Computed values

Within LAK ΔSCF on r²SCAN geometries, an O atom (neighbours Ga at 1.88 Å (which has 5 O), Zn at 2.01 Å (4 O), Zn at 2.02 Å (4 O), Ga at 2.07 Å (4 O); 2.43 Å from the defect) at interstitial H (charge -1; as H on metal; nearest metals Ga at 1.5 Å, Zn at 2.6 Å, Ga at 3.0 Å, Ga at 3.0 Å and Ga at 3.1 Å) in amorphous mixed oxide of indium, gallium and zinc in the atomic proportions 1:3:2 (remark: not checked against measurements; a learned potential made the glass; usually not the lowest form at this charge; without the cell's charged background, about 0.2 eV higher per unit of positive charge) is found to have an EB(O 1s) − ⟨EB(O 1s, defect-free film)⟩ of -0.14 eV.
Within PBE0-D3(BJ)//ωB97X-D3(BJ), ion-pair production in the gas phase (e + AlCl(OH₂) → H₂O⁺ + AlCl⁻ + e) (remark: not checked against measurements) is found to have a thermochemical threshold at 0 K of 12.46 eV.
wz-Zn₀.₆₇Mg₀.₃₃O with In and compensating vacancies on 8.33% and 4.17% of the cation lattice sites, respectively (stress-free, one quasi-random Zn26Mg16In4O48 cell) was studied in r2SCAN (remark: the same calculation in r2SCAN+rVV10 missed its lab check), where its high-frequency dielectric constant perpendicular to the c axis equals 3.66 and its out-of-plane optical dielectric constant (parallel to c) equals 3.74.
Within r²SCAN+rVV10, one Ar atom in amorphous SiOCN with 11 at.% H (Si₄₀O₄₀N₁₈C₁₀H₁₄ model) (at one cell's lowest site, centred 2.78 Å from the nearest atom of the undisturbed glass, closest contact Ar to H 2.78 Å, at rest) (remark: the glass is a bond-switching model) is found to have a q_Bader(Ar) of 0.00 e, a max. atomic displ. (host atoms) of 0.03 Å and a glass deformation energy E_def of 0.00 eV.